First-principles data

compound & case & functional & remark & ε(0/-1) − E$_{VBM}$, a-InGaZnO$_4$ [eV] \\
\hline
extra O atom at an interstitial site near the amorphous SiO$_2$/amorphous InGaZnO$_4$ interface & 4.7 Å into the amorphous InGaZnO4 from interface 1, bonded to 1 Ga + 1 In + 1 O at charge +2, bonded to 2 Ga + 2 In at charge -2 & HISS & one site in one model; a metastable level in HSE06; the glass itself may hold the carrier; includes a wider rearrangement of the stack; the defect moves or rebonds away from this site; not converged with the cell's size; the same calculation in HSE06 missed its lab check & 3.23 \\